Simulation summary

1. AlF* + * → Al* + F* on Mo(321), with * a surface site: rev-vdW-DF2 r(Al···F) of the scissile bond in the transition structure 2.45 Å, ν‡ (magnitude of the imaginary frequency, fixed slab) 109 cm⁻¹, net QTAIM charge on the adsorbate in the transition state -0.12 e, zero-point energy correction to the forward activation energy -0.02 eV